Calculated properties

Task: estimate the GGA-PBE result for PtNiGeSi in Pmn21 (+1.5% uniaxial strain along [010]).
Answer: density of states within about 0.2 eV of the Fermi level 0.259 states/eV per atom

Task: estimate the GGA-PBE result for a sheet of TaMoSe4 (+3% uniaxial strain in its plane, at right angles to a shortest lattice vector).
Answer: density of states within about 0.2 eV of the Fermi level 0.546 states/eV per atom, energy relative to the unstrained cell 8.746 meV/atom and uniaxial stress, positive in tension 2.675 N/m

Task: estimate the GGA-PBEsol result for Bi3Sb2Te5 in R-3m (at 1.5 GPa).
Answer: density of states within about 0.2 eV of the Fermi level 0.534 states/eV per atom

Q: What does r2SCAN meta-GGA give for RhSi (rhodium silicide) in #14 (-1.5% biaxial strain in the (100) plane, other dimensions held) (remark: doubtful)?
A: The density of states within about 0.2 eV of the Fermi level is 0.067 states/eV per atom.

Q: What does DFT-LDA give for intermetallic NbMoNi4Al2 in #123?
A: The density of states within about 0.2 eV of the Fermi level is 0.604 states/eV per atom.

Q: What does DFT-LDA give for Cd4SeSTe2 in #123 (remark: doubtful)?
A: The density of states within about 0.2 eV of the Fermi level is 0.301 states/eV per atom.

Q: What does DFT-LDA give for Re3B (rhenium boride) in #63 (-1.5% biaxial strain in the (001) plane)?
A: The density of states within about 0.2 eV of the Fermi level is 0.547 states/eV per atom, the energy relative to the unstrained cell is 10.57 meV/atom and the mean in-plane stress, positive in tension is -9.439 GPa.

Q: What does GGA-PBEsol give for Ni4GeSi in #12 (on the lattice of Pt4GeSi)?
A: The density of states within about 0.2 eV of the Fermi level is 0.611 states/eV per atom.

Task: estimate the PBE+D3(BJ) result for NbSnS4 (niobium tin sulfide) in #164.
Answer: density of states within about 0.2 eV of the Fermi level 0.370 states/eV per atom, shear modulus (Hill average) 29.34 GPa, Young's modulus (Hill average) 71.79 GPa, elastic constant C11 146.6 GPa, elastic constant C12 36.35 GPa and elastic constant C13 13.34 GPa

Task: estimate the r2SCAN meta-GGA result for MnTaP2 (manganese tantalum phosphide) in #164.
Answer: density of states within about 0.2 eV of the Fermi level 0.497 states/eV per atom, mean Fermi velocity 4.230 10⁵ m/s, spin polarisation near the Fermi level -25.60 % and largest spin moment on one atom 2.733 μB

Q: What does WC give for intermetallic V4Zn5 in #139 (-0.8% biaxial strain in the (001) plane)?
A: The density of states within about 0.2 eV of the Fermi level is 0.708 states/eV per atom.

Task: estimate the GGA-PBEsol result for Ta2NbMoC3 (tantalum niobium molybdenum carbide) in #160 (at 10 GPa).
Answer: density of states within about 0.2 eV of the Fermi level 0.202 states/eV per atom

Task: estimate the r2SCAN+rVV10 result for ReSTe in P-6m2 (at 6 GPa).
Answer: density of states within about 0.2 eV of the Fermi level 0.587 states/eV per atom, spin polarisation near the Fermi level 26.70 % and largest spin moment on one atom 0.723 μB

Task: estimate the GGA-PBEsol result for Zr3VC4 (zirconium vanadium carbide) in #221.
Answer: density of states within about 0.2 eV of the Fermi level 0.340 states/eV per atom, shear modulus (Hill average) 172.8 GPa, Young's modulus (Hill average) 419.4 GPa, elastic constant C11 511.6 GPa, elastic constant C12 110.5 GPa and elastic constant C44 156.4 GPa

Task: estimate the PBE+SOC result for Ba in #225.
Answer: density of states within about 0.2 eV of the Fermi level 1.675 states/eV per atom and mean Fermi velocity 2.394 10⁵ m/s

Task: estimate the DFT-LDA result for GaAlNAs in #156 (-2.4% biaxial strain in the (0001) plane, other dimensions held).
Answer: density of states within about 0.2 eV of the Fermi level 0.155 states/eV per atom